First-principles data

DFT-LDA gives tetragonal (P42/nmc) HfO2 with Ca on 3.12% of the cation sites and compensating vacancies on 1.56% of the O sites (clamped to the polar phase's (111) plane at -2% biaxial strain, in its own lowest orientation, one quasi-random Hf31CaO63 cell) (remark: the same calculation in r2SCAN+rVV10 missed its lab check; the tetragonal cell is distorted, and is tetragonal only on average; functionals disagree widely) a tr(ε^S)/3 (static, relative) of 31.3, a static κ normal to the film at fixed strain, fourfold axis about 55° off the film normal of 35.2, a smallest eigenvalue of the static εr tensor at zero strain change of 17.2, a middle principal static relative permittivity at fixed strain of 31.4 and a largest principal static dielectric constant at fixed strain of 45.4. r2SCAN-D4//ωB97X-D3(BJ) predicts that O atom elimination from IrO2H2 upon gas-phase electron capture to leave the Ir(O)H2⁻ anion (remark: not checked against measurements) has a thermochemical threshold at 0 K of 3.18 eV. r²SCAN predicts that a Zn atom (bonded to 4 O; 3.50 Å from the defect) at interstitial H (charge -1; as H on metal; nearest metals Ga at 1.6 Å, Zn at 2.0 Å, Ga at 2.6 Å, Zn at 3.1 Å and In at 3.2 Å) in InGaZnO4 (amorphous, low density, 5.53 g/cm³) (remark: not checked against measurements; a learned potential made the glass; usually not the lowest form at this charge; without the cell's charged background, about 0.2 eV higher per unit of positive charge; with the core hole its sign may differ) has an initial-state chemical shift of the Zn 1s binding energy from its mean in the defect-free film of -0.05 eV and a defect-induced initial-state shift in the Zn 1s binding energy of the same atom of -0.23 eV. rev-vdW-DF2//r2SCAN+rVV10 gives the reaction MoOCl3* + H2 → MoHOCl2* + HCl on a-HfO2 (6.7 OH/nm²) after dissociative adsorption of MoOCl4 into MoOCl3* and Cl* (1.19 nm² cell) (remark: not checked against measurements; a lower path may exist; one patch of a glass that a learned potential made; the precursor's own reaction is doubtful; the reference surface relaxed to a lower form) an activation energy from the adsorbed state of 1.21 eV and an ETS − E(separated reactants) of 1.18 eV. HSE06 ΔSCF on r2SCAN+rVV10 geometries predicts that a surface O atom (bonded to H and Al, and to Hf of the adsorbate; donating an H bond to O; level with the adsorbate-free surface's top heavy atom; one of 2 alike) beside intact adsorbed HfCl4 on AlN(10-10) with one OH on each surface Al atom and one H on each surface N atom (coverage 1.08 per nm²) (remark: its lab check passed, but had no case like this; the surface is metastable, as it has a lower form) has a binding energy Eb of the oxygen 1s level with respect to the vacuum level of the surface without adsorbates (calibrated to one measured line) of 537.03 eV. r2SCAN+rVV10 predicts that NMe3 adsorbed on amorphous SiO2 with 4.1 F per nm² (coverage 0.69 per nm², intact) (remark: one small patch, and a learned potential made the glass; the surface is metastable, as it has a lower form) has a slab deformation energy of 1.04 eV, an adsorbate strain energy (distortion/interaction analysis) of 0.06 eV, an interaction energy of adsorbate and substrate frozen in their adsorbed geometries of -1.74 eV and a change in nonlocal dispersion energy on adsorption of -0.24 eV. one-shot HSE06 on r2SCAN+rVV10 orbitals and geometries gives a substrate-free ZrO2 film 3 cation layers thick, cut parallel to the (101) plane of the tetragonal P42/nmc crystal (indexed on a 3.6 × 3.6 × 5.2 Å cell, in-plane lattice relaxed, with areas as cut, bare) (remark: not checked against measurements; the film left that phase as it relaxed, and what it became depends on the search) a slab energy in excess of the bulk crystal divided by the total area of both surfaces of 0.897 J/m^2 and an E − E(bulk monoclinic P21/c) of 521.1 meV per cation. r2SCAN+rVV10 gives the ligand transfer F* + Si(CH3)4 → CH3* + SiF(CH3)3, which hands CH3 to a top Mg atom (originally bonded to 5 F) on MgF2 (110) surface (1.58 nm² cell) a Bader charge of the reacting F at the TS of -0.91 e, a Bader charge of the reacting Si at the TS of 2.86 e and a Bader charge of the reacting C at the TS of -0.62 e. GGA-PBEsol gives the band of the Ge-H stretch of GeH2 bonded to two Si (the lower in wavenumber of 2 such; one mode per cell) at the reacting site before the step Cl* + H* → HCl(g) (with both atoms from the first of two neighbouring top atoms that aren't dimerised (SiH-Cl and GeH-H); each site atom also has an outer H) on Si(001)-2×1 with all other surface sites capped by H (2.4 nm² cell) a band position (harmonic approximation) of 2007 cm⁻¹. HISS gives a peroxide O-O bond arising from self-trapping of holes (net charge +2) in amorphous In-Ga-Zn-O with [In]:[Ga]:[Zn] = 2:1:1 (on atoms within a few Å of an O site at the top of the valence band, originally bonded to Ga at 1.94 Å, Zn at 1.95 Å, In at 2.06 Å) (remark: a learned potential made the glass; not checked against measurements, and a related check on crystals missed; one site in one model) a transition level (2+/0) below Ec of 1.82 eV and a transition level (2+/0) above Ev of 1.55 eV. HISS gives O_i point defect near the interface of a-SiO2 on a-InGaZnO4 (1.6 Å into the amorphous SiO2 from interface 2, bonded to 2 O at charge +2, bonded to 2 Si at charge -2, Fermi level at the VBM of amorphous InGaZnO4, against O2 molecules) (remark: one site in one model; not converged with the cell's size; not checked against measurements) an E^f (q = 0) of 1.31 eV. RPBE//rev-vdW-DF2 predicts that the reaction AlI* + H* → Al* + HI* on Al/Co-terminated CoAl(110) (remark: no saddle, and the path may rise further; the top lies below the separated reactants or products) has a barrier along the proposed path, relative to the separately adsorbed reactants of 2.20 eV. PBE0-D3(BJ)//ωB97X-D3(BJ) predicts that the gas-phase dissociation AsH(OH) → As(OH) + H (remark: not checked against measurements) has a bond dissociation energy D_0 of 2.75 eV. HSE06 (partly with r2SCAN force constants) + T-matrix and Boltzmann transport predicts that S at a substitutional site in C (Fd-3m) (charge +1, 1 unpaired electron, no free-carrier scattering) (remark: the same calculation in r2SCAN missed its lab check on dopants that give free carriers; leaves out scattering by the defect's spin or reorientation; rough, as it's largely extrapolated to long waves; from a small supercell, whose images affect the defect strongly; the force constants are rough) has a κph (T = 300 K, n_def = 1 × 10²¹ cm⁻³) of 225 W m⁻¹ K⁻¹. r²SCAN gives an In atom (with a share of the trapped electrons; neighbours O at 2.11, 2.21, 2.27 and 2.27 Å; nearest metal Ga at 2.58 Å; 4.55 Å from the defect) at interstitial H (charge -1; as a hydroxyl; nearest metals Zn at 2.4 Å, Ga at 2.5 Å, In at 2.5 Å, In at 3.0 Å and Ga at 3.2 Å) in In-Ga-Zn oxide (amorphous, 2:2:1 metal atomic ratio) (remark: not checked against measurements; a learned potential made the glass; it may ionize in a larger cell; metals trap two of the electrons, and in HSE06 such forms are almost never as stable as charge +1; without the cell's charged background, about 0.2 eV higher per unit of positive charge; with the core hole its sign may differ) an initial-state chemical shift of the In 1s binding energy from its mean in the defect-free film of 0.01 eV and a defect-induced initial-state shift in the In 1s binding energy of the same atom of -0.32 eV. transition-state theory on rev-vdW-DF2 on r2SCAN+rVV10 geometries gives one N2 molecule in amorphous carbon-doped silicon oxide (SiCOH) with a methyl/Si molar ratio of unity (represented by Si22C22O33H66) (remark: not checked against measurements; the glass is a bond-switching model; uncertain by an order of magnitude or more; a real film may be far more permeable; in some cells what the saddle joins is unconfirmed, or a lower path may be missing, or the top is approximate, as no saddle converged, or the gas only turns or shifts at the saddle, or one of the path's saddles is unconfirmed, so the barrier may be too low) a dilute-gas permeability at 25 °C (log10 of the value in mol/(m s Pa), median of 5 cells) of -19.8, a dilute-gas permeability at 200 °C (log10 of the value in mol/(m s Pa), median of 5 cells) of -17.8 and a dilute-gas permeability at 400 °C (log10 of the value in mol/(m s Pa), median of 5 cells) of -16.8. optB88-vdW//r2SCAN+rVV10 predicts that the reaction Hf(NMe2)4 → Hf(NMe2)3* + NMe2* (Hf(NMe2)4 = tetrakis(dimethylamido)hafnium) at a full inhibitor layer of ethanol (bound by EtOH → C2H5O* + ½ H2; 5.7 per nm²) on clean (0001) facet of Ru (1.57 nm² cell) (remark: not checked against measurements; from a constrained structure, not a true saddle; the inhibitors move aside, over an unknown barrier) has an ETS − E(separated reactants) of 2.09 eV, an activation energy from the adsorbed state of 2.91 eV and a ΔETS, inhibited minus uninhibited surface, each at its best site of 4.65 eV. optB88-vdW//r2SCAN+rVV10 predicts that the reaction PhNMe2 → C8H10N* + H* (by C-H scission; PhNMe2 = N,N-dimethylaniline) on clean (110) facet of W (1.13 nm² cell) (remark: r2SCAN+rVV10 missed its lab check on barriers) has an activation energy from the adsorbed state of 0.90 eV and an ETS − E(separated reactants) of -2.09 eV. optB86b-vdW on r2SCAN geometries gives Co diffusing by the vacancy mechanism in Ti5Si3 (P63/mcm) (on Ti's site, paired with a vacancy of Ti) a μ(Co) at the transition state of 0.0 μ_B. r2SCAN+rVV10 with PBEsol's Born charges and ε∞ gives CaSnO3 with the perovskite structure (stress-free, space group Pnma, pseudocubic axes a ≤ b ≤ c, single domain at 0 K and fixed strain) a smallest eigenvalue of the static dielectric tensor of 13.9, a middle eigenvalue of ε_static of 14.2 and a static dielectric constant κ along the highest-permittivity principal axis of 20.5. optB88-vdW//rev-vdW-DF2 gives the reaction cyclo[C(CH2CH3)(SiCl2)CHCHCHCH]* → cyclo[C(CH2CH3)(SiCl)CHCHCHCH]* + Cl* on Ru/Si-terminated CsCl-type RuSi(110) (remark: not checked against measurements) a reaction energy with each species adsorbed separately of 0.38 eV. ωB97M-V/SMD//B3LYP-D4 gives the reaction of H2SO4 with Zr(OH)3–OZr(OH)3 (model compound for ZrO2) that cleaves the Zr–O linkage in aqueous solution (3 further explicit waters, etchant at 1 mol/L, its parts already together, a path on which the metal first binds the new group) (remark: this method missed its lab check; the metal has fewer neighbors than in many solids, so may react far more easily than its film; the metal may hold too few waters; ωB97M-V's barriers on metals are below measured ones; forms with a further bridge, which can be much lower, were left out) a Gibbs free energy of activation ΔG‡ at 25 °C for the greatest climb from the reactants or any previously reached minimum of 51.0 kJ/mol and a log10 of the per-bond transition state theory rate in s⁻¹ at 25 °C with 1 M preformed etchant complex of 3.9. HSE06-D3(BJ)//r2SCAN+rVV10 gives the etch reaction LiF(s) + HI(g) → LiI(g) + HF(g) of LiF bulk phase (Fm-3m) (remark: only r2SCAN+rVV10 has a lab check's verdict) a net reaction energy per atom removed of 2.54 eV. HSE06 on r2SCAN geometries gives shear displacement of 1/2[1-10] across the (111) slip plane in CdTe (F-43m) (in the shuffle set, under 2% tensile biaxial strain in the plane) (remark: not checked against measurements) an unstable stacking-fault energy, relaxed only along the normal of 541 mJ/m². ωB97M-V//r2SCAN+rVV10 predicts that the reaction Al* + 3 F* + 3 H(Me2amd)(g) → Al vacancy + Al(Me2amd)3(g) + 3 HF(g) (Me2amd = N,N'-dimethylacetamidinate) at a top Al atom (originally bonded to 2 O and 2 F) on amorphous Al2O3 with 7.2×10¹⁴ F atoms/cm² (1.11 nm² cell) (remark: r2SCAN+rVV10 missed its lab check on which materials etch; one patch of a glass that a learned potential made; the surface is metastable, as it has a lower form) has a net reaction energy per atom removed of 4.10 eV. PBEsol (partly with r2SCAN force constants) + T-matrix and Boltzmann transport predicts that Ti on Al's site in zinc-blende AlP (F-43m) (charge +1, no free-carrier scattering, 1e20 defects/cm³) (remark: the same calculation in r2SCAN missed its lab check on dopants that give free carriers; the defect's scattering is probably a little low) has an avg. phonon-defect scattering rate (ΔIFC only, f = 1 THz) of 0.26 ns⁻¹, an avg. phonon-defect scattering rate (ΔIFC only, f = 1.5 THz) of 1.5 ns⁻¹, an avg. phonon-defect scattering rate (ΔIFC only, f = 2 THz) of 5.6 ns⁻¹, an avg. phonon-defect scattering rate (ΔIFC only, f = 3 THz) of 50 ns⁻¹, an avg. phonon-defect scattering rate (ΔIFC only, f = 4 THz) of 70 ns⁻¹ and an avg. phonon-defect scattering rate (ΔIFC only, f = 6 THz) of 48 ns⁻¹. LAK + Landauer transport gives Ru substituting for Al at the Σ5 (210)[001] symmetric tilt grain boundary in L12 Al3Sc (2.68 solute atoms per nm²) (remark: the same calculation in r2SCAN missed its lab check on pure metals' clean boundaries; may not be converged) a solute-induced increase in specific grain boundary resistance of 1.08 fΩ m², an area-specific resistance of 2.64 fΩ m², a mean electron reflection probability of 60.3 % and a Landauer conductance per unit cross-sectional area of 0.2281 ×10¹⁵ S/m². r2SCAN+rVV10 predicts that adsorbed NO on 4H-SiC(0001):H with every surface Si site bearing one H (coverage 1.02 per nm², reacted: NOH (with H from the surface, on Si)) (remark: not checked against measurements; other products may be lower) has an adsorption energy of the reacted state relative to the gas-phase molecule (negative if exothermic) of -1.30 eV. DD-PBE0 on r2SCAN geometries predicts that interstitial Cu in a-SiCN:H with 39 at.% H (charge 0, mean over cells' lowest sites) (remark: not checked against measurements; the glass is a bond-switching model) has a solution energy relative to a free copper atom of -1.07 eV. ωB97M-V/SMD//B3LYP-D4 with 12 explicit outer waters predicts that the [Fe(C6H5N3)(H2O)5]2+ cation in aqueous media (octahedral, quintet, ligand bound by 1 ring N, protonated at ring N; ligand, in any protonation state: benzotriazole) has a total IAO charge of the explicit outer hydration shell of 0.48 e. r²SCAN gives amorphous In-Ga oxide (In:Ga = 1:5) (remark: a learned potential made the glass) a high-frequency dielectric constant of 3.67 and a density of 5.50 g/cm³. CCSD(T)//ωB97X-D3(BJ) gives the N⁺ + B⁻ ion-pair channel in gas-phase electron–BN collisions (parent molecule: boron mononitride) (remark: not checked against measurements) a thermochemical threshold at 0 K of 18.57 eV.